Al3B2P5 (R3m), lead-for-aluminum substitution (site 2 of 3), 1 of 9 replaced by r2SCAN -> ΔE_sub 3.50 eV
IrAsTe (Pca21) by rev-vdW-DF2 (remark: doubtful: it includes the strain energy of another functional's geometry) -> formation energy -0.40 eV/atom